With LDA, we obtain for Cu1 Li1 Sc2 Te4 (space group I-42m) a lowest zone-center optical phonon frequency (negative if imaginary) of 33.88 cm-1.